Simulation summary

r2SCAN+rVV10 predicts that Pt<sub>2</sub>Si<sub>3</sub> (P6<sub>3</sub>/mmc) has an electronic density of states near the Fermi level (within about 0.4 eV) of 0.232 states/eV per atom.